First-principles data

wurtzite cadmium sulphide [P6_3mc, No. 186], Er substitutional on Cd by r²SCAN+rVV10 => Bader charge of the Er atom (defect charge +1) 1.94 e
ferroelectric LiNbO3 [R3c], Er on Li's site by DFT (r2SCAN) => Bader charge of the Er atom (defect charge +2) 2.19 e
ordered Sc0.125Al0.875N [Cm, No. 8], Er substitutional on Al, ordered alloy, Wyckoff position 2a, coordinated by 4 N at an average distance of 1.91 Å by DFT (r2SCAN) => Bader charge of the Er atom (defect charge 0) 1.90 e